Simulation summary

FeBeSi (I4mm) by DFT (r2SCAN) => electron mass (in the ab plane) 1.6 m_e, electron mass (along c) 1.4 m_e
MgCl2·H2O (Pnma) by r2SCAN+rVV10 => electron mass (along a) 0.38 m_e, electron mass (along c) 0.41 m_e, electron mass (along b) 0.41 m_e
AgHgPO4 (Fdd2, #43) by DFT (r2SCAN) => electron mass (along b) 0.31 m_e, electron mass (along c) 0.63 m_e, electron mass (along a) 0.76 m_e
NaBi2OsO6 (R3) by DFT (r2SCAN) => electron mass (in the ab plane) 3.6 m_e, electron mass (along c) 5.3 m_e
Mg3V2O8 (Cmce, #64) by DFT (r2SCAN) => electron mass (along c) 4.5 m_e, electron mass (along a) 8.5 m_e, electron mass (along b) 18 m_e
RbVO2(SeO4)·3H2O (P2_1, #4) by DFT (r2SCAN) => electron mass (along a) 1.4 m_e, electron mass (along b) 27 m_e, electron mass (normal to the ab plane) 44 m_e
Na2UPu2Se6 (C2/m) by r2SCAN+rVV10 => electron mass (along b) 4.7 m_e, electron mass (at 5° from a) 7.1 m_e, electron mass (at 5° from the normal to the ab plane) 37 m_e
Li2CdRuF8 (Cmmm, #65) by DFT (r2SCAN) => electron mass (along b) 40 m_e